Calculated properties

At the hybrid DFT (HSE06) level, orthorhombic Cd₂OSe (space group Pnma, orthorhombic) shows a formation energy per atom of -0.8 eV/atom.